First-principles data

GFN1-xTB (tight binding) gives a substitutional C impurity in diamond cubic Si in Fd3̄m (x_C = 1.85%) a calculated HOMO-LUMO gap of 0.148 eV. revPBE gives D019 Ti3Ga in P63/mmc a calculated HOMO-LUMO gap of 0.000 eV. revPBE gives a neutral S vacancy in ZrSiS in P4/nmm (24-atom cell) a calculated HOMO-LUMO gap of 0.000 eV. DFT-LDA gives B4AlNSb4 in Cm a calculated HOMO-LUMO gap of 0.000 eV. PBE+D3(BJ) gives In₅GaAlN₇ in Cm a calculated HOMO-LUMO gap of 0.000 eV. DFT (PBE) predicts that neutral H at an interstitial site in beta-WSi₂ (supercell of 27 atoms) has a calculated HOMO-LUMO gap of 0.000 eV. DFT (PBEsol) gives ordered In₀.₅Ga₀.₅Sb in P3m1 a calculated HOMO-LUMO gap of 0.000 eV. DFT (r2SCAN) gives Si substituting for Ga (site 1 of 2) in In3Ga2Sb5 in Cm (1 in 6) a calculated HOMO-LUMO gap of 0.000 eV.